Calculated properties

(2×1)-reconstructed Si(100) with each dimer capped by one OH and one H (OH groups all on the same side of the row), reaction MoO2Cl2 → MoOCl2(H)* + O* (in which the surface's Si-Si bond parts, with what it took from the surface in brackets), 1.18 nm² cell
functional: r2SCAN+rVV10
remark: this method missed its lab check on barriers
activation barrier from the adsorbed state: 1.21 eV
TS energy relative to separated reactants: 0.26 eV

non-crystalline SiO2 with free OH at an areal density of 1.4 nm⁻², etch step (*O)2SiF2 + H2O(g) → (*O)SiF2(OH) + *OH (H2O breaking the Si-O back bond; once the site has reacted with 1 HF), at the Si that starts bonded to F at 1.58, F at 1.58, O at 1.59 and O at 1.60 Å, whose 1.60 Å bond breaks, 1.45 nm² cell
functional: RPBE//r2SCAN+rVV10
remark: r2SCAN+rVV10 missed its lab check on barriers; one patch of a glass that a learned potential made; one site of one small amorphous model; the surface is metastable, as it has a lower form
activation energy from the adsorbed state: 0.95 eV
barrier height relative to the separated reactants: 1.10 eV
reverse barrier: 0.83 eV
overall energy barrier (largest rise from any state to a later one): 1.10 eV